First-principles data

Within EAM (force field), CoPdNi5 in R3m (remark: without LO-TO splitting) is found to have a highest-frequency Γ mode without LO–TO splitting of 308 cm-1.